1. Ga2AlNP2 in Imm2, (100) facet, 7.3 Å thick: PBE IP 5.13 eV
2. LiVF4 in I4_1/a, (110) facet, 6.9 Å thick: PBE IP 5.02 eV
3. ordered Ga0.75Al0.25P0.5As0.5 in R3m, (11-20) facet, 3.9 Å thick: PBEsol IP 5.52 eV
4. ordered W0.5Mo0.5Se2 in C2/m, two-dimensional (2D) nanosheet, 2-layer: r2SCAN IP 5.26 eV
5. Al2NP in R3m, (11-20) facet, 6.9 Å thick: PBEsol IP 5.27 eV
6. LiNbO2 in P6_3/mmc, (11-20) facet, 7.2 Å thick: PBE IP 3.04 eV
7. Mg2CdO3 in C2/m, (100) facet, 13.2 Å thick: revPBE IP 4.42 eV
8. NaOH, two-dimensional (2D) nanosheet: r2SCAN IP 5.33 eV